Computed values

When an O atom (bonded to 1 In, 1 Ga and 2 Zn; 3.76 Å from the defect) at an O vacancy (charge +2; the missing O was bonded to 2 In and 1 Zn; nearest metals Zn at 2.0 Å, In at 2.5 Å, In at 2.6 Å, Zn at 2.8 Å and Zn at 3.0 Å) in amorphous InGaZnO4 (cooled at 270 K/ps) is calculated with HSE06 on r2SCAN geometries (remark: such values missed their lab check; a learned potential made the glass; includes a lasting rearrangement of the glass; the sign means little, as η is near 1), the C_Q(¹⁷O) is 3.21 MHz.